DFT results

We ran PBEsol on HSE06 geometries on Mg on In's site with added H (charge 0; 3.8 Å into the bixbyite In2O3 from the interface; nearest its centre are H at 1.1 Å, Mg at 1.1 Å and O at 1.4 Å) in a stack of a-Al2O3 on bixbyite-type In2O3(001) (remark: atoms' shifts narrowly missed their lab check; one small model of the interface) and found that its change in In 3d binding energy on introducing the defect (initial-state model, 2-atom average for the higher-valued of 2 kinds of site 3.3 Å from the defect centre) is 0.12 eV, its initial-state In 3d XPS shift produced by the defect at a single atomic site 3.4 Å from its center is 0.02 eV, its initial-state O 1s XPS shift produced by the defect at a single atomic site 3.5 Å from its center is 0.00 eV, its initial-state O 1s XPS shift produced by the defect at a single atomic site 3.6 Å from its center is 0.04 eV, its defect-induced ΔEB(In 3d) (initial state, averaged over 2 atoms 3.9 Å from the defect center) is -0.06 eV and its defect-induced ΔEB(In 3d) (initial state, averaged over 2 atoms 4.0 Å from the defect center) is -0.13 eV.

We ran PBEsol on HSE06 geometries on an O vacancy (charge 0; 2.4 Å into the amorphous InGaZnO4 from the interface; nearest its centre are In at 1.8 Å, In at 2.4 Å and O at 2.5 Å) in a stack of amorphous InGaZnO4 capped with amorphous HfO2 (remark: atoms' shifts narrowly missed their lab check; one small model of the interface; includes a wider rearrangement of the stack; atoms move off their sites) and found that its initial-state In 3d XPS shift produced by the defect at a single atomic site 1.8 Å from its center is -0.02 eV, its initial-state In 3d XPS shift produced by the defect at a single atomic site 2.4 Å from its center is 0.19 eV, its initial-state O 1s XPS shift produced by the defect at a single atomic site 2.5 Å from its center is 0.42 eV, its initial-state O 1s XPS shift produced by the defect at a single atomic site 2.8 Å from its center is 0.04 eV, its initial-state O 1s XPS shift produced by the defect at a single atomic site 2.9 Å from its center is -0.13 eV and its initial-state O 1s XPS shift produced by the defect at a single atomic site 3.0 Å from its center is 0.12 eV.

When an O vacancy with added 2 H (charge +2; 1.3 Å into the amorphous In3GaZn2O8 from the interface; nearest its centre are In at 0.5 Å, O at 1.8 Å and O at 1.9 Å) in a stack of amorphous In3GaZn2O8 capped with amorphous HfO2 is calculated with PBEsol on HSE06 geometries (remark: atoms' shifts narrowly missed their lab check; one small model of the interface), the initial-state In 3d XPS shift produced by the defect at a single atomic site 0.5 Å from its center is 0.54 eV, the initial-state O 1s XPS shift produced by the defect at a single atomic site 1.8 Å from its center is 0.61 eV, the initial-state O 1s XPS shift produced by the defect at a single atomic site 1.9 Å from its center is 0.36 eV, the initial-state O 1s XPS shift produced by the defect at a single atomic site 2.4 Å from its center is 0.20 eV, the initial-state Ga 2p XPS shift produced by the defect at a single atomic site 3.1 Å from its center is 0.53 eV and the initial-state Zn 2p XPS shift produced by the defect at a single atomic site 3.4 Å from its center is 0.48 eV.